Simulation summary

Task: estimate the r2SCAN result for the (110) surface plane of cubic Ir2FeMg in Fm-3m, no. 225 (8.5 Å film) (remark: doubtful).
Answer: orbital moment of the most magnetic element 0.100 μB

Task: estimate the r2SCAN result for tetragonal In2Cu5Ni in P4/mmm, no. 123.
Answer: lattice constant a 3.766 Å and lattice constant c 7.662 Å

Task: estimate the PBEsol result for the (101) surface plane of tetragonal Ag6Ba2As5 in I4/mmm, no. 139 (4.5 Å film).
Answer: surface energy 0.58 J/m²

Task: estimate the SCAN+rVV10 result for a neutral Zn vacancy (site 4 of 4) in Mg2Zn4S3Se3 in Cm (24-atom cell, from the pure elements) (remark: doubtful: it includes the strain energy of another functional's geometry).
Answer: defect formation energy 3.85 eV

Task: estimate the HSE06 result for rhombohedral ScCsS2 in R3m, no. 160.
Answer: energy of formation -1.88 eV per atom

Task: estimate the HSE06 result for the (110) surface plane of monoclinic NbVO4 in C2/m, no. 12 (3.7 Å film).
Answer: mean distance to the nearest neighbour 1.875 Å, distance between the film's outermost nuclei 2.996 Å and shortest distance between two atoms 1.801 Å

Task: estimate the MN15 result for CuAgZnZrSe4 in C2 (remark: doubtful: it includes the strain energy of another functional's geometry).
Answer: energy of mixing from Cu2ZnZrSe4 and Ag2ZnZrSe4 in the Fmm2 structure -0.759 meV/atom

Task: estimate the HSE06 result for hexagonal CuHf6As2 in P-62m, no. 189 (remark: doubtful: it includes the strain energy of another functional's geometry).
Answer: energy of formation -0.64 eV per atom

Task: estimate the r2SCAN result for the (100) surface plane of tetragonal CuPd2Fe in I4/mmm, no. 139 (9.7 Å film).
Answer: work function 4.55 eV

Task: estimate the PET-OMat-S (machine-learned potential) result for orthorhombic SnNa2ICl3 in Amm2, no. 38.
Answer: transverse speed of sound in a polycrystal 1.494 km/s and elastic Debye temperature 159.0 K

Q: What does r2SCAN give for monoclinic ordered AlAs0.75Sb0.25 in Pm, no. 6?
A: The volume is 24.4 Å³ per atom.

Q: What does HSE06 give for the (010) surface plane of monoclinic SnTl2HgI4 in C2/m, no. 12 (11.6 Å film)?
A: The ionization potential is 5.74 eV.

Q: What does rev-vdW-DF2 give for the (100) surface plane of CoSb2-type rhodium diphosphide (10.6 Å film)?
A: The electron affinity is 5.38 eV.

Task: estimate the PBEsol result for the (001) surface plane of cubic plutonium monoarsenide in Fm-3m, no. 225 (11.5 Å film).
Answer: net moment 2.50 μB per atom

Task: estimate the r²SCAN+rVV10 result for orthorhombic Al5Cu2NiIr2 in Amm2, no. 38.
Answer: density of states within about 0.2 eV of the Fermi level 0.269 states/eV per atom

Task: estimate the N12 result for Pb_Al (next to 6 Al, 4 Ni and 4 Ru) in tetragonal Al3NiRhRu in P4mm, no. 99 (16.7% Pb).
Answer: density of states within about 0.4 eV of the Fermi level 0.403 states/eV per atom

Task: estimate the mBEEF result for neutral Mo_Ge (next to 4 Ge, 3 Mo and 1 Ta) in monoclinic Mo3TaGe7Si in Pm, no. 6 (24-atom cell).
Answer: density of states within about 0.4 eV of the Fermi level 0.265 states/eV per atom

Q: What does LDA give for neutral V_In in tetragonal In2ZnLaMg in I-4m2, no. 119 (25-atom cell)?
A: The density of states within about 0.4 eV of the Fermi level is 0.470 states/eV per atom.

Q: What does HSE12+SOC give for the (11-20) surface plane of trigonal Sc3GeS2 in P-3m1, no. 164 (3.7 Å film)?
A: The calculated band gap is 0.00 eV.

Q: What does r²SCAN+SOC give for the (110) surface plane of tetragonal WTa5 in P4/mmm, no. 123 (9.2 Å film) (remark: doubtful)?
A: The density of states within about 0.2 eV of the Fermi level is 0.957 states/eV per atom.

Q: What does PBEsol give for orthorhombic ZnPdYb in Pnma, no. 62?
A: The volume is 18.8 Å³ per atom.

Q: What does r²SCAN+SOC give for Nb3Hg2 in I4/mmm?
A: The volume is 19.0 Å³ per atom.

Q: What does HISS give for F_O in rhombohedral SnCrO2 in R-3m, no. 166 (1 in 14) (remark: doubtful)?
A: The density of states within about 0.4 eV of the Fermi level is 0.118 states/eV per atom.

Task: estimate the PBEsol result for a neutral Ag-on-Bi antisite in La2AgBi in P4/mmm (32-atom cell, from the pure elements).
Answer: defect formation energy 1.70 eV